Calculated properties

- MgMnSe2 [P-4m2]: HSE06 hybrid DFT computed smallest valence-to-conduction band separation at the same k-point 3.46 eV, computed Eg^SOC 3.40 eV
- KMoF4 [P21/c]: HSE06 hybrid DFT computed smallest valence-to-conduction band separation at the same k-point 4.01 eV
- CaLaO(O2)F [Cm]: HSE06 hybrid DFT computed smallest valence-to-conduction band separation at the same k-point 5.40 eV
- BaAl4C2N2 [P42/m]: HSEsol computed smallest valence-to-conduction band separation at the same k-point 1.75 eV, crystallographic density Dx 4.39 g/cc, E_hull (compound itself excluded from the hull) 114 meV atom⁻¹
- double perovskite Cs2AgInF6: HSE06 hybrid DFT computed smallest valence-to-conduction band separation at the same k-point 4.14 eV
- garnet-type Na3Sc2V3O12: HSE06 hybrid DFT computed smallest valence-to-conduction band separation at the same k-point 4.80 eV
- GePo [R3m]: HSE06 hybrid DFT computed smallest valence-to-conduction band separation at the same k-point 0.62 eV
- NaMo3Tc3Te3Se5 [R3]: HSE06 hybrid DFT computed smallest valence-to-conduction band separation at the same k-point 1.46 eV